First-principles data

AcOBr in P4/nmm by DFT-HSE06 → calculated band gap 5.36 eV